compound; symmetry; functional; result
SrScGa2; P4/mmm; r2SCAN; "colour CIELAB (L*) 80; colour CIELAB (a*) 1; colour CIELAB (b*) 2; colour CIELAB (C*) 2"
BrI6U2; P1; HSE06; sizes of the largest moments within atomic spheres (U) 2.50 μB
12H-Ba6Mn2Na2O17Ru2; -; r2SCAN+U; "shear modulus 40.6 GPa; Young's modulus 104 GPa; Poisson ratio 0.28; density 5.54 g/cm³; hydrostatic bulk modulus 80.0 GPa; universal anisotropy index 0.13"
AlO3Sb; R-3; r2SCAN+rVV10; "electrons per atom (filled shells, Al 3p) 0.7; band centre from the valence band top (filled shells, Al 3p) -4.47 eV; electrons per atom (filled shells, Sb 5s) 1.4; band centre from the valence band top (filled shells, Sb 5s) -6.57 eV; electrons per atom (filled shells, Sb 5p) 1.6; band centre from the valence band top (filled shells, Sb 5p) -3.66 eV"